First-principles data

A15 Nb3Ge, point defect Al(Nb), 1 of 24 replaced by PET-OMAD-S (machine-learned potential) => substitution energy E_sub 0.2 eV
TiAu2Zn2 (space group Cmcm) by r²SCAN => atomic volume 16 Å^3/atom
NiAu2Zn, (110) slab, thickness t ≈ 8 Å by rev-vdW-DF2 => vacuum work function 5.1 eV
Al2NP (space group P3m1), neutral N vacancy (site 1 of 2), 32-atom cell, from the pure elements by MACE-MPA-0 (machine-learned potential) => formation enthalpy 4.5 eV
cubic WIrO6 (space group Fm-3m), point defect Nb(W), 1 of 4 replaced by r2SCAN+rVV10 => density of states within about 0.4 eV of the Fermi energy 0.492 states/eV per atom
alpha′-Ga2S3 (space group Cc) by TPSS => calculated bandgap 2.0 eV [expt.: band gap = 3.4 eV]
RhCo7 (space group P-6m2) by SOGGA => density of states within about 0.4 eV of the Fermi energy 1.101 states/eV per atom, spin polarization around the Fermi energy -30.58 %, largest single-site spin moment (m_max) 1.709 μ_B
rhombohedral Mn5Al8 by r²SCAN => density of states within about 0.4 eV of the Fermi energy 0.479 states/eV per atom, spin polarization around the Fermi energy -24.87 %, largest single-site spin moment (m_max) 3.378 μ_B